Compound & System & Theory & Remark & Adsorption energy, defined as E(adsorbate/surface) − E(surface) − E(free adsorbate) [eV] \\
\hline
(bis(trimethylsilyl)amido)diethylindium adsorbed on α-cristobalite SiO2(101) with 4.9 single silanols per nm² & molecularly adsorbed at 0.61 per nm² & rev-vdW-DF2//r2SCAN+rVV10 & the same calculation in r2SCAN+rVV10 missed its lab check & -1.04 \\